DFT results

Within PBE+D3(BJ), BiTe [R-3m] is found to have an electronic density of states near the Fermi level (within about 0.2 eV) of 0.604 states/eV per atom, a Fermi velocity averaged over the Fermi surface of 11.91 10⁵ m/s and an energy per atom referenced to the P-3m1 structure of 101.0 meV atom⁻¹.
D022 NbAl3 (+2.25% biaxial strain in (001), no Poisson relaxation) was studied in MS2, where its electronic density of states near the Fermi level (within about 0.2 eV) equals 0.126 states/eV per atom, its strain energy per atom equals 16.86 meV atom⁻¹ and its direction-averaged in-plane stress σip (positive for tension) equals 7.205 GPa.
TiMo2N3 [P-6m2] was studied in MACE-MPA-0 (machine-learned potential), where its lowest optical phonon frequency at Γ (imaginary shown as negative) equals 73.78 1/cm.
MnCoTe2 [Pmma] (-1% biaxial strain in the (001) plane) was studied in PBEsol, where its electronic density of states near the Fermi level (within about 0.2 eV) equals 0.841 states/eV per atom, its spin polarization ratio near the Fermi energy equals -1.37 %, its max. atomic spin moment ms equals 2.496 Bohr magnetons, its strain energy per atom equals 1.732 meV atom⁻¹ and its direction-averaged in-plane stress σip (positive for tension) equals -1.520 GPa.